DFT results

YCuTe2 [R-3m]
functional: r2SCAN+rVV10
magnetic moment per atom: 0.0 Bohr magnetons per atom

CsCuPoTe₃ [No. 19]
functional: r2SCAN+rVV10
incompressibility: 19 GPa

Pt2O2(SeO3) [Ibam]
functional: r2SCAN+rVV10
magnetic moment per atom: 0.0 Bohr magnetons per atom

Ba₂CrNb₄O₉ [No. 47]
functional: r2SCAN
incompressibility: 192 GPa

V2OS3 [P21/m]
functional: r2SCAN+rVV10
atomic volume: 17 Å3/atom

Ca₂RhSi [No. 26]
functional: r2SCAN
atomic volume: 24 Å3/atom

FeGaAl [Cm]
functional: r2SCAN
atomic volume: 13 Å3/atom

YNi₂F₇ [No. 14]
functional: r2SCAN+U
ΔEf: -3.2 eV per atom